DFT results

According to PBE0-D3(BJ)//ωB97X-D3(BJ), the gas-phase dissociative ionization e⁻ + Sb(NMe2)2 → Sb(NMe2)⁺ + NMe2 + 2 e⁻ (remark: not checked against measurements) has a thermodynamic threshold energy at 0 K of 8.84 eV.

At the HSE06//r2SCAN+rVV10 level, the reaction NH2(surface) + 1/2 F2(g) → F(surface) + 1/2 N2(g) + H2(g) on AlN(10-10), with one NH2 on each top Al and one H on each top N, after replacing 6.5 NH2 per nm² by F (in-plane supercell area: 0.93 nm2) (remark: not checked against measurements) shows an average reaction energy from zero to this coverage of -3.06 eV.

At the DFT-r2SCAN level, a freestanding 1.15 nm (100) film of ZrN (Fm-3m, no. 225) (5 ML thick) (remark: not checked against measurements) shows an energy ΔE above the bulk crystalline phase (T = 0 K) of 0.203 eV atom⁻¹ and an excess energy per unit nominal surface area at 0 K of 1.55 J/m2.

According to r2SCAN+rVV10, AlN (wurtzite), Zn content 4.17% and Zr content 4.17% of cation sites (zero stress, one Al44Zn2Zr2N48 special quasirandom structure (SQS), single-domain) has a piezoelectric tensor component e33 at fixed internal coordinates of -0.49 C/m², an e33 − e33^(0), with e33^(0) the clamped-ion term of 2.14 C/m² and a clamped-ion elastic stiffness constant c33 of 456 GPa.

At the DFT-PBEsol level, Zr(0001) single-crystal surface shows an E_vac − E_F of 4.28 eV.

According to transition-state theory on rev-vdW-DF2//r2SCAN+rVV10, tris(dimethylamino)(methyl)silane adsorbed on clean W(110) (1.13 nm² periodic slab model) (remark: this method missed its lab check on desorption) has an Arrhenius activation energy of molecular desorption at 250 °C of 1.53 eV, a log10 of the rate coefficient for molecular desorption in s⁻¹ at 150 °C of 3.6, a log10 of the rate coefficient for molecular desorption in s⁻¹ at 250 °C of 7.1, a log10 of the rate coefficient for molecular desorption in s⁻¹ at 350 °C of 9.4 and a log10 of the rate coefficient for molecular desorption in s⁻¹ at 450 °C of 11.1.

According to r2SCAN+rVV10 + transition-state theory with a kT/h prefactor, O vacancy close to the Ge(001)/GeO2 interface (0.6 Å into the amorphous GeO2 from interface 1, total charge 0, reaction: Ge-Ge + H2O → Ge-OH + H-Ge) (remark: one path at one site in one model; an end point may not be fully relaxed; may include a change elsewhere in the stack; not checked against measurements) has a log10 of the ZPE-corrected reverse rate constant in s⁻¹ at 125 °C of -0.4 and a log10 of the ZPE-corrected reverse rate constant in s⁻¹ at 400 °C of 5.2.

According to BEEF-vdW on rev-vdW-DF2 geometries, an ordered monolayer of the aminosilane C14H16F17NSi (O-H* + R-SiMe2(NMe2) → O-SiMe2R* + HNMe2, R = 1H,1H,2H,2H-perfluorodecyl) on hydroxyl-covered (0001) plane of α-phase Al2O3 with 15.3 × 10¹⁴ bridging OH groups per cm² (remark: not checked against measurements; a small difference, which magnifies errors) has an energy change per molecule added on taking the packing density from 2.04 to 2.56 per nm² (negative if energy is released) of -0.5 eV and an energy change per molecule added on taking the packing density from 2.56 to 3.41 per nm² (negative if energy is released) of 8.3 eV.

According to DFT-r2SCAN, Ca on Si's site paired with one Si vacancy in CaSi2 (R-3m) (remark: this method missed its lab check on diffusion in compounds) has an effective energy of formation of the defect at 300 °C, stoichiometric crystal of 2.81 eV.

At the DD-r2SCAN level, the vacancy-vacancy pair (V_Si–V_C) in 4H-SiC (cubic-like C and Si lattice sites, q = -1: m_tot = 1 μ_B, q = -2: m_tot = 0 μ_B, metastable geometry used for q = -2) shows a mass-weighted structural difference ΔQ = (Σ m_i ΔR_i²)^½ between charge states -1 and -2 of 0.78 amu^½ Å and a largest atomic displacement between the -1 and -2 charge states of 0.08 Å.

According to r2SCAN ΔSCF on r2SCAN+rVV10 geometries, a C atom (in C8H13HfO; bonded to 3 C and Hf) of the adsorbed product of the step O-H* + Hf(MeCp)2Me(OMe) → O-Hf(MeCp)Me(OMe)* + MeCpH on low-cristobalite SiO2 (101) facet terminated by single silanols at 4.9/nm² (coverage = 0.61/nm2) (remark: its lab check passed, but had no case like this; the product may have lower forms) has an E_B(C 1s) (adsorbate-free surface E_vac = 0, calibrated to one experimental line) of 290.35 eV.

According to RPBE on rescaled r2SCAN geometries, a freestanding 3.04 nm (110) film of AlNi (Pm-3m, no. 221) (d = 15 ML, current parallel to [001], T = 300 K) (remark: not checked against measurements) has a G_ball/W of 37.0 G₀/nm, a ballistic conductance normalised to cross-sectional area of 0.926 ×10¹⁵ S/m², a bulk-normalized ballistic conductance per area of 0.959 and a bulk-normalized conductivity (CRTA, same τ as bulk) of 0.845.